| Formula | Symmetry | Method | Shear modulus μ [GPa] | E [GPa] |
|---|---|---|---|---|
| neodymium protactinium oxide NdPaO$_{4}$ | I4$_{1}$/amd, #141 | DFT-r2SCAN | 72 | 193 |
| hafnium aluminum carbide Hf$_{3}$AlC | Pm-3m, #221 | DFT-r2SCAN | 80 | 206 |